DFT results

r2SCAN+rVV10 gives C13H14N6O2 [P-1] a CBM effective mass of 5.30 m₀. r2SCAN predicts that Pu3PN3 [R-3] has a CBM effective mass of 3.30 m₀. r2SCAN predicts that KNa2Cl3 [P-3m1] has a CBM effective mass of 0.43 m₀. r2SCAN+U predicts that ZnMnSnF6 [P-31c] has a CBM effective mass of 0.61 m₀.